Simulation summary

DFT (r2SCAN) gives hafnium(IV) nitride [No. 220] (remark: doubtful: it includes the strain energy of another functional's geometry) a formation energy of -1.66 eV per atom.

DFT (r2SCAN) predicts that BaCu2PAs [No. 99] has a formation energy of -0.43 eV per atom.

DFT (r2SCAN) predicts that lanthanum scandium aluminum oxide (La2ScAlO6) [No. 123] (remark: doubtful: it includes the strain energy of another functional's geometry) has a formation energy of -3.66 eV per atom.

MACE-MPA-0 (machine-learned potential) predicts that ZrSi3O8 [No. 12] has a formation energy of -2.83 eV per atom.

rev-vdW-DF2 gives GeBi3SbS7 [No. 156] a formation energy of -0.42 eV per atom.

DFT (r2SCAN) gives intermetallic LiPd2Sn [No. 225] a formation energy of -0.65 eV per atom.

PET-OMat-S (machine-learned potential) gives intermetallic SrBeTiPb2 [No. 129] a formation energy of -0.02 eV per atom.

DFT-PBEsol gives In5AgTe3 [P-62m] a formation energy of 0.00 eV per atom.

DFT (LDA) gives tungsten molybdenum oxide (W2MoO9) [No. 123] (remark: doubtful: it includes the strain energy of another functional's geometry) a formation energy of -2.49 eV per atom.

DFT-PBE predicts that barium lead zirconium oxide (BaPbZr2O6) [No. 38] has a formation energy of -2.89 eV per atom.

WC gives lithium bismuth tin oxide (LiBiSn2O6) [No. 123] (remark: doubtful: it includes the strain energy of another functional's geometry) a formation energy of -1.38 eV per atom.

PBE+U gives Cd2AsVO6 [No. 36] a formation energy of -1.77 eV per atom.